DFT results

Within r²SCAN, a Ga atom (neighbours O at 1.85, 1.92 and 1.94 Å; nearest metal Ga at 2.99 Å; 3.69 Å from the defect) with the most spin in its sphere at an O vacancy holding one H (charge 0; as H on metal; the missing O was bonded to 1 In and 2 Ga; nearest metals Ga at 1.8 Å, Ga at 2.2 Å, In at 2.4 Å, In at 3.2 Å and In at 3.7 Å) in a-InGaZnO<sub>4</sub> (cooling rate 3 K/ps) (remark: not checked against measurements; a learned potential made the glass; it may ionize in a larger cell; this method's Ga and In couplings were 30 to 70% too small in two measured radicals; the isotropic part lacks core polarization; this form is never the stable one in HSE06) is found to have an A<sub>iso</sub>(⁶⁹Ga) of 3831 MHz, a smallest-magnitude principal value of the ⁶⁹Ga hyperfine tensor of 3768 MHz, an intermediate-magnitude principal value of the ⁶⁹Ga hyperfine tensor of 3770 MHz and a largest-magnitude ⁶⁹Ga A-tensor principal component of 3954 MHz.